Compound	Symmetry	System	Functional	Result
Mg3Sc2Au2Zn	P-4m2, No. 115	-	HSE06 hybrid DFT	density of states within about 0.2 eV of the Fermi level 0.401 states/eV per atom
NbCu	P4/mmm, No. 123	-	r2SCAN meta-GGA	density of states within about 0.2 eV of the Fermi level 0.795 states/eV per atom; mean Fermi velocity 5.610 10⁵ m/s; shear modulus (Hill average) 54.50 GPa; Young's modulus (Hill average) 148.0 GPa; elastic constant C11 242.1 GPa; elastic constant C12 142.6 GPa
YScCu2Ga2	P-3m1, No. 164	at 9 GPa	HSEsol	density of states within about 0.2 eV of the Fermi level 0.307 states/eV per atom
Ti5WIn2	I4/mmm, No. 139	-	rev-vdW-DF2	density of states within about 0.2 eV of the Fermi level 1.160 states/eV per atom
ZrW2Si2	P4/mbm, No. 127	-	r2SCAN+SOC	density of states within about 0.2 eV of the Fermi level 0.599 states/eV per atom
PtNiB2	Pmn21, No. 31	-	GGA-PBEsol	density of states within about 0.2 eV of the Fermi level 0.364 states/eV per atom; shear modulus (Hill average) 62.07 GPa; Young's modulus (Hill average) 171.2 GPa; Poisson's ratio (Hill average) 0.379; longitudinal speed of sound in a polycrystal 5.145 km/s; transverse speed of sound in a polycrystal 2.271 km/s
Ti2NbSi2	P4/mbm, No. 127	-	HSE06 hybrid DFT	density of states within about 0.2 eV of the Fermi level 0.340 states/eV per atom
MgScPtAu	F-43m, No. 216	on the lattice of MgScPtCu	optPBE-vdW	density of states within about 0.2 eV of the Fermi level 0.482 states/eV per atom; mean Fermi velocity 8.134 10⁵ m/s
GaAl3N3As	Pm, No. 6	-0.8% uniaxial strain along [100]	MS-PBEl	density of states within about 0.2 eV of the Fermi level 0.060 states/eV per atom; energy relative to the unstrained cell 0.712 meV/atom; uniaxial stress, positive in tension -1.992 GPa
Ba2VO4	I4/mmm, No. 139	+3% biaxial strain in the (100) plane, other dimensions held	vdW-DF2	density of states within about 0.2 eV of the Fermi level 0.429 states/eV per atom; spin polarisation near the Fermi level 97.62 %; largest spin moment on one atom 0.923 μB
Mg3PdAl3Ge2	P-62m, No. 189	-	HSE06 hybrid DFT	density of states within about 0.2 eV of the Fermi level 0.163 states/eV per atom
BaLaNiO4	I4mm, No. 107	-	MGGAC	density of states within about 0.2 eV of the Fermi level 0.160 states/eV per atom
Mo2Cu	I4/mmm, No. 139	on the lattice of Mo2Al	HISS	density of states within about 0.2 eV of the Fermi level 0.668 states/eV per atom; mean Fermi velocity 4.769 10⁵ m/s
ScRhCuZn	F-43m, No. 216	-	HSE06 hybrid DFT	density of states within about 0.2 eV of the Fermi level 0.470 states/eV per atom; mean Fermi velocity 6.145 10⁵ m/s; shear modulus (Hill average) 19.81 GPa; Young's modulus (Hill average) 56.49 GPa; elastic constant C11 129.7 GPa; elastic constant C12 124.4 GPa
MgZrP2	R-3m, No. 166	-	DFT-LDA	density of states within about 0.2 eV of the Fermi level 0.193 states/eV per atom; mean Fermi velocity 6.314 10⁵ m/s
ZrTi2NbN4	R3m, No. 160	-	r2SCAN meta-GGA	density of states within about 0.2 eV of the Fermi level 0.396 states/eV per atom